DFT results

1. a-SiO2 terminated by OH at an areal density of 4.1 nm⁻², band of the bend of CH bonded to two C and Hf (mixed with the C-C stretch of CH bonded to two C and Hf; the highest in wavenumber of 5 such; 2 modes per cell) at the reacting site before the step O-H* + O-Hf(C5H5)(NMe2)2* → (O)2Hf(C5H5)(NMe2)* + HNMe2 (earlier: HfCp(NMe2)3 binds at O-H and loses NMe2 as HNMe2), cell area 1.5 nm²: DFT (PBEsol) (remark: not checked against measurements; one small patch, and a learned potential made the glass) infrared intensity (per cell, field normal to the surface) 0.8 km/mol
2. β-Si3N4(0001) (NH2: 6.0 nm⁻², NH: 6.0 nm⁻²), band of the Si-N stretch of NH bonded to Hf and Si (mixed with the motion of the slab's own bonds; one mode per cell) at the reacting site after the step N-H* + Hf(NMe2)4 → N-Hf(NMe2)3* + HNMe2, cell area 1.5 nm²: DFT (PBEsol) (remark: not checked against measurements; the product may have lower forms) infrared intensity (per cell, field normal to the surface) 71 km/mol
3. OH/H-terminated Ge(100)-(2×1) (one of each per dimer, all OH on the same side of the dimer row), band of the Ge-O stretch of OH bonded to Ge (one mode per cell) at the reacting site after the step O-H* + Hf(NEtMe)4 → O-Hf(NEtMe)3* + HNEtMe, cell area 1.3 nm²: rev-vdW-DF2 (remark: not checked against measurements; the product may have lower forms) infrared intensity (per cell, field normal to the surface) 11 km/mol
4. hydroxylated α-Al2O3(0001) with a bridging OH density of 15.3 nm⁻², band of the bend of OH bonded to two Al and Hf (mixed with the bend of OH bonded to two Al; the highest in wavenumber of 3 such; one mode per cell) at the reacting site after the step O-H* + O-HfCl3* → (O)2HfCl2* + HCl (earlier: HfCl4 binds at O-H and loses Cl as HCl), cell area 1.4 nm²: rev-vdW-DF2 (remark: not checked against measurements; the product may have lower forms) infrared intensity (per cell, field normal to the surface) 150 km/mol
5. Cl-covered Si(001)-2×1, band of the antisymmetric Si-Cl stretch of Cl bonded to Si (2 modes per cell) at the reacting site after the step SiCl2(g) + Cl* → SiCl3* (at a surface Si atom), 2.4 nm² cell: DFT (PBEsol) (remark: not checked against measurements; the product may have lower forms) infrared intensity (per cell, field normal to the surface) 29 km/mol
6. hydroxylated monoclinic HfO2(001), with 7.6 bridging OH per nm², band of the antisymmetric deformation of CH3 bonded to Si (6 modes per cell) at the reacting site after the step O-H* + SiMe3(NMe2) → O-SiMe3* + HNMe2, 1.1 nm² cell: DFT (PBEsol) (remark: not checked against measurements; the product may have lower forms; rough, from few k-points) infrared intensity (per cell, summed over both in-plane directions) 6.7 km/mol
7. clean Ru(0001) surface, band of the Mo-F stretch of F bonded to Mo and Ru (mixed with the skeletal bend at Ru bonded to F, Mo and 9 Ru; one mode per cell) at the reacting site after the step MoF6 → MoF5* + F*, cell area 1.0 nm²: DFT (PBEsol) (remark: not checked against measurements; the product may have lower forms) infrared intensity (per cell, field normal to the surface) 7.9 km/mol
8. H-terminated 4H-SiC(11-20) (apart from the reaction site), band of the Si-H stretch of SiH3 bonded to C (the higher in wavenumber of 2 such; one mode per cell) at the reacting site after the step SiH4(g) → SiH3* + H* (at two bonded surface atoms (bare Si and bare C)), cell area 1.1 nm²: DFT (PBEsol) (remark: not checked against measurements; the product may have lower forms; rough, from few k-points) infrared intensity (per cell, summed over both in-plane directions) 130 km/mol
9. H-saturated Si0.5Ge0.5(100)-(2×1) with one H per dimerized surface atom, band of the umbrella of CH3 bonded to Si (3 modes per cell) at the reacting site after the step Si-H* + SiMe3(NMe2) → Si-SiMe3* + HNMe2, cell area 1.2 nm²: rev-vdW-DF2 (remark: not checked against measurements; one random arrangement of the alloy; the product may have lower forms) infrared intensity (per cell, field normal to the surface) 5.1 km/mol
10. bare AlN(10-10), band of the rock of CH3 bonded to Al and Si (mixed with the rock of CH3 bonded to Si; skeletal bend at Al bonded to four N; one mode per cell) at the reacting site after the step SiMe3(NMe2) → SiMe3* + NMe2*, cell area 0.9 nm²: rev-vdW-DF2 (remark: not checked against measurements; the product may have lower forms) infrared intensity (per cell, field normal to the surface) 0.0 km/mol